| formula | space group | case | method | remark | result |
|---|---|---|---|---|---|
| orthorhombic Sb2Se3 | Pnma | interstitial W | r2SCAN+rVV10 with HSE06 band edges | a lower state may be missing; the guest may have taken a host atom's site; spin-orbit coupling matters here, and is left out; less sure for a partly filled d or f shell; a charge may not be stable | (3+/2+) thermodynamic transition level above the valence band edge 0.74 eV; (3+/2+) thermodynamic transition level below the conduction band edge 0.67 eV |
| h-boron nitride | P6₃/mmc, hexagonal | antisite B on the N sublattice (BN), total magnetic moment 1 μB for q = -1 and 0 μB for q = -2 | DD-r2SCAN | - | (1-/2-) thermodynamic transition level above the valence band edge 5.44 eV; (1-/2-) thermodynamic transition level below the conduction band edge 1.30 eV |
| Al8SbAs7 | F-43m | Te on Sb's site, an ordered alloy | r2SCAN with HSE06 band edges + a hydrogenic model with r2SCAN's band mass | this method missed its lab check | (1+/0) thermodynamic transition level above the valence band edge 1.62 eV; (1+/0) thermodynamic transition level below the conduction band edge 0.03 eV |
| rhombohedral lanthanum aluminum oxide | R3̄c, rhombohedral | N dopant on an O site (NO), total magnetic moment 1 μB for q = 0 and 0 μB for q = -1 | HSE06 | - | (0/1-) thermodynamic transition level above the valence band edge 1.94 eV; (0/1-) thermodynamic transition level below the conduction band edge 3.52 eV |